Calculated properties

Task: estimate the PBEsol on HSE06 geometries result for a Mn substitutional on Si in zinc-blende Si₀.₅Ge₀.₅ (ordered alloy, -1 charge state, total spin 2, near-Cs symmetry) (remark: may be spin-contaminated).
Answer: net spin on all the Ge atoms -0.01 electrons, net spin on all the Mn atoms 3.91 electrons and net spin on all the Si atoms 0.10 electrons